When Pb2CdS2Se in P-3m1 is calculated with GGA-PBEsol, the lowest ω_opt(Γ) (< 0 if imaginary) is 50.75 cm-1. When rhombohedral barium bismuthate is calculated with GGA-PBEsol (remark: doubtful: the gap is so narrow that the bands may be crossed or inverted), the theoretical E_gap is 0.11 eV. We ran r²SCAN on C16 Zr2Ni (+1.5% [110] uniaxial strain) and found that its electronic density of states near the Fermi level (within about 0.2 eV) is 0.938 states/eV per atom, its strain-induced change in total energy is 0.333 meV atom⁻¹ and its uniaxial normal stress (compression negative) is 0.314 GPa. When TiGeO4 in I-4m2 (biaxial ε∥ = -1.2%, (001) plane) is calculated with rev-vdW-DF2 (remark: doubtful), the orientationally averaged effective hole mass (harmonic average) is 2.121 m_0. We ran TM on B5P3AsSb in R3m (remark: doubtful: it includes the strain energy of another functional's geometry) and found that its E_form is -0.07 eV atom⁻¹. When Ag4Si in I-42m is calculated with r²SCAN, the E_form is 0.10 eV atom⁻¹. When Cs2SeCl4Br2 in I4/mmm (biaxial ε∥ = -3%, (001) plane) is calculated with GGA-PBEsol, the strain-induced change in total energy is 3.915 meV atom⁻¹ and the average in-plane stress (tensile positive) is -0.720 GPa. We ran HSE on D019 MoIr3 (biaxial ε∥ = +2.4%, (11-20) plane) (remark: without LO-TO splitting) and found that its highest-frequency Γ mode without LO–TO splitting is 207 cm-1.